Simulation summary

HfLuHO₃ (space group P-1); DFT (r2SCAN); V/N 12 Å³/atom